First-principles data

Formula & Case & Method & Remark & Result \\
\hline
bare Ge(100), with buckled dimers (p(2×2)) & C atom (in C4H10AlO; bonded to H, O and 2 C) of the adsorbed product of the step AlMe2(OiPr) → AlMe(OiPr)* + Me*, coverage 0.78 per nm² & PBEsol ΔSCF on r2SCAN+rVV10 geometries & its lab check passed, but had no case like this; the product may have lower forms; less sure, as electrons probably drifted into a level that the hole pulls down & core-level C 1s binding energy (from the vacuum level of the adsorbate-free surface, calibrated to one measured line) 291.67 eV \\
bare wurtzite ZnO(10$\bar{1}$0) surface & C atom (in C6H14N; bonded to H, N and 2 C; one of 2 alike) of the adsorbed product of the step SiH3* → SiH2* + H* (earlier: SiH3(NiPr2) dissociates at its bond to NiPr2), coverage 0.75 × 10¹⁴ cm⁻² & r2SCAN ΔSCF on r2SCAN+rVV10 geometries & its lab check passed, but had no case like this; the product may have lower forms & core-level C 1s binding energy (from the vacuum level of the adsorbate-free surface, calibrated to one measured line) 290.04 eV \\
hydroxylated monoclinic HfO$_2$ ($\bar{1}$11) facet with 2.3 terminal OH and 2.3 μ-OH groups per nm² & C atom (bonded to 3 H and Hf) of intact adsorbed HfCp2Me2, coverage 0.76 × 10¹⁴ cm⁻² & HSE06 ΔSCF on r2SCAN+rVV10 geometries & its lab check passed, but had no case like this & core-level C 1s binding energy (from the vacuum level of the adsorbate-free surface, calibrated to one measured line) 288.32 eV \\
bare Al(111) slab & C atom (in C4H10Ga; bonded to 2 H, C and Ga; one of 2 alike) of reacted GaEt3 (split into C4H10Ga (on Al) and C2H5 (on Al)), coverage 0.91 × 10¹⁴ cm⁻² & RPBE ΔSCF on r2SCAN+rVV10 geometries & its lab check passed, but had no case like this; other products may be lower & core-level C 1s binding energy (from the Fermi level, calibrated to one measured line) 283.60 eV \\